Simulation summary

[Ru(C₂HO₄)(H₂O)₅]⁺ cation in water, octahedral, singlet, ligand bound by 1 carboxyl O, protonated at carboxyl O; ligand, in any protonation state: oxalate / ωB97M-V/SMD//B3LYP-D4 with no outer waters / ε_HOMO -8.105 eV / E_LUMO (possibly a diffuse state) 0.448 eV / ΔE_solv (continuum model) -382.9 kJ mol⁻¹ / μ (center-of-mass origin) 17.71 D
tetragonal niobium trialuminide [I4/mmm], D022 structure, shear on the (001) plane in the [110] direction, remaining stresses relaxed to zero / RPBE (remark: past the first instability in r2SCAN) / true stress in shear at 21% strain 15.6 GPa / true stress in shear at 24.5% strain 15.9 GPa / true stress in shear at 28% strain 15.6 GPa / true stress in shear at 31.5% strain 15.3 GPa
hexagonal lanthana, defect pair of a H interstitial defect and Sr at the La position (Hᵢ–Sr_{La}), charge -1, spin 1/2, about Cs symmetry, nucleus: O with 4 La at 2.34 to 2.45 Å and 1 H at 2.50 Å, 2.5 Å from the atom with the most spin, mean of 3 alike / DD-PBE0 on HSE06 geometries (remark: this charge is never the stable one) / isotropic ¹⁷O HFCC -10.1 MHz / anisotropic ¹⁷O hyperfine coupling constant b (A∥ = a + 2b) -8.72 MHz / eQV_zz/h at the ¹⁷O nucleus -0.47 MHz / N↑ − N↓ in the atom's Voronoi cell 0.048 electrons
In₂O₃(111) (bixbyite, hydroxylated, bridging OH: 3.4 nm⁻²), surface In atom (bonded to 5 O, and to O of the adsorbate; 1.4 Å below the adsorbate-free surface's top heavy atom; one of 2 alike) beside the adsorbed product of the step O-H* + Ti(OiPr)4 → O-Ti(OiPr)3* + iPrOH, adsorbed at an areal density of 0.56/nm² / HSE06 ΔSCF on r2SCAN+rVV10 geometries (remark: its lab check passed, but had no case like this; the product may have lower forms) / binding energy offset of the indium 3d5/2 photoemission peak from the substrate's own peak 0.18 eV
In-Ga-Zn oxide (amorphous, 1:1:2 metal atomic ratio), Ga atom (bonded to 4 O at 1.80 to 1.88 Å), defect-free, melt-quenched sample 8 / r²SCAN (remark: such values missed their lab check; a learned potential made the glass) / NQCC C_Q for Ga-71 -11.9 MHz / η (EFG) 0.89
reaction NiCp(NO)(g) + 2 SiH4(g) → NiSi2(s) + 1/2 CpH(g) + 5/4 C2H4(g) + NH3(g) + H2O(g) / optB88-vdW//rev-vdW-DF2 (remark: this method missed its lab check, putting depositions too far uphill) / ZPE-uncorrected reaction energy (electronic energies only) -4.36 eV / ΔrG at 200 °C, pi = 1 bar for every gas -4.37 eV / ΔrG at 300 °C, pi = 1 bar for every gas -4.48 eV / ΔrG at 400 °C, pi = 1 bar for every gas -4.60 eV
α-cristobalite SiO2(101) with 4.9 single silanols per nm², band of the O-H stretch of OH bonded to Al (2 modes per cell) at the reacting site before the step Al-O-H* + HfCl4 → Al-O-HfCl3* + HCl (earlier: AlMe3 monomer binds at O-H and loses Me as CH4, then H2O replaces the grafted group's Me with OH, releasing CH4 (twice)), 1.6 nm² cell / GGA-PBEsol (remark: such values missed their lab check in r2SCAN+rVV10) / intensity-weighted mean harmonic frequency 3784 cm^-1
amorphous Ga-Zn oxide (Ga:Zn = 1:1), Ga atom (bonded to 4 O; 3.89 Å from the defect) at an O vacancy (charge +2; the missing O was bonded to 2 Ga and 1 Zn; nearest metals Ga at 1.8 Å, Zn at 2.5 Å, Ga at 2.6 Å, Ga at 2.7 Å and Ga at 3.4 Å) / r²SCAN (remark: not checked against measurements; a learned potential made the glass; includes a lasting rearrangement of the glass; without the cell's charged background, about 0.2 eV higher per unit of positive charge; with the core hole its sign may differ) / initial-state contribution to the Ga 1s binding energy shift from the average over Ga atoms in the defect-free film -0.10 eV / Ga 1s binding energy shift in the initial-state approximation, relative to the same atom without the defect 0.12 eV
a-InGaZnO₄ model prepared by cooling at 270 K/ps, mean spectrum of 8 random O atoms, defect-free, melt-quenched sample 8, broadened by 1 eV, energy scale aligned to the experimental peak of ZnO / r2SCAN with half a core hole (remark: such values missed their lab check; a learned potential made the glass) / E_onset (O K-edge, σ = 0.25 Mb) 531.61 eV / center of gravity of the O K-edge absorption from 528 to 548 eV 538.54 eV / photon energy of the 1st of 2 absorption maxima at the oxygen K edge 534.4 eV / energy of the 2nd of 2 maxima in the oxygen K-edge X-ray absorption spectrum 537.8 eV
yttrium- and hydrogen-doped tetragonal ZrO₂ (space group P42/nmc) with Y on 6.25% of the cation sites and H on 3.12% of the anion sites, stress-free, Zr₃₀Y₂O₆₂H₂ SQS supercell, one configuration / HSE (remark: not checked against measurements) / calculated energy gap (counting any defect levels) 5.38 eV
orthorhombic iridium monosilicide [Pnma], solute Sn atoms, Δμi ≤ 0 and vacancy E_f ≥ 0 as the only bounds on the rich limits, no limits from other compounds / RPBE on r2SCAN geometries (remark: the same calculation in r2SCAN missed its lab check; this route is in doubt) / equilibrium activation energy for diffusion by the Si vacancy mechanism, relative to its most stable site (Ir-rich limit) 2.89 eV / equilibrium Ea for Si-vacancy-assisted diffusion from the ground-state site, Si-rich 4.85 eV
2H-aluminum nitride, defect pair of S at the N position and Ca at the Al position (SN–CaAl), Q = +1, S = 1/2, point group ~Cs / HSE / N↑ − N↓ summed over all Al atoms -0.01 electrons / N↑ − N↓ summed over all Ca atoms 0.05 electrons / N↑ − N↓ summed over all N atoms 0.96 electrons / N↑ − N↓ summed over all S atoms 0.00 electrons